Calculated properties

With r²SCAN+rVV10, we obtain for the reaction Sn-O-H* + AlMe3 → Sn-O-AlMe2* + CH4 (next cycle's ligand exchange; following O-H* + SnCl4 → O-SnCl3* + HCl and then O-SnCl3* + H2O → O-SnCl2(OH)* + HCl and then O-SnCl2(OH)* + H2O → O-SnCl(OH)2* + HCl and then O-SnCl(OH)2* + H2O → O-Sn(OH)3* + HCl; the grafted Sn is bonded to one O and one OH of the surface) on OH-terminated α-cristobalite SiO2(101) with 4.9 OH nm⁻² as single silanols (1.63 nm² supercell) (remark: the starting surface has a lower form) a TS bond length of the new H-C bond of 1.38 Å, a TS bond length of the new Al-O bond of 3.07 Å, a saddle-point distance R(O···H) of the bond broken in the reaction of 1.26 Å, a saddle-point distance R(Al···C) of the bond broken in the reaction of 2.12 Å and a TS imaginary frequency (lower bound) of 1016 1/cm.

With r²SCAN+rVV10, we obtain for the reaction Ge-H* + ZnEt2 → Ge-ZnEt* + C2H6 (ligand exchange on a hydrogen-ended surface) on H-passivated Ge(111), one H per top Ge (1.25 nm² surface cell) a d(H–C) at the TS (bond formed) of 1.68 Å, a d(Zn–Ge) at the TS (bond formed) of 2.73 Å, a transition-state interatomic distance of the Ge–H bond broken in the reaction of 1.90 Å, a transition-state interatomic distance of the Zn–C bond broken in the reaction of 2.10 Å and a lower bound on the TS imaginary frequency of 1015 1/cm.

Calculations on the reaction NH3(g) + C2H5* → NH2* + C2H6(g) (exchange with a surface group; the molecule's H atom bonds to the surface group's C atom, and the rest of the molecule stays on the surface) at a surface In atom on otherwise clean InN(11-20) surface (neighbouring N capped by H, 1.40 nm² simulation cell) with r²SCAN+rVV10 yield a d(H–C) at the TS (bond formed) of 1.30 Å, a transition-state interatomic distance of the N–H bond broken in the reaction of 1.47 Å, a transition-state interatomic distance of the In–C bond broken in the reaction of 2.42 Å and a lower bound on the TS imaginary frequency of 943 1/cm.

Calculations on the reaction C-H* + ZnEt2 → C-ZnEt* + C2H6 (ligand exchange on a hydrogen-ended surface) on H-terminated diamond(111) with one H on each top C atom (0.88 nm² surface cell) with r²SCAN+rVV10 yield a d(H–C) at the TS (bond formed) of 1.63 Å, a d(Zn–C) at the TS (bond formed) of 2.38 Å, a transition-state interatomic distance of the C–H bond broken in the reaction of 1.69 Å, a transition-state interatomic distance of the Zn–C bond broken in the reaction of 2.15 Å and a lower bound on the TS imaginary frequency of 1476 1/cm.